Computed values

Crystal & Theory & Remark & Reversible work per unit area to separate the interface into two free surfaces [J m-2] & Work of adhesion (limited to the metal's work of cohesion) [J m-2] & Contact angle [°] \\
\hline
baddeleyite-type HfO2(111)–Sn(100) interface & r2SCAN+rVV10 & this method failed a lab check: a work of adhesion's change between two substrates & 0.50 & 0.50 & 99 \\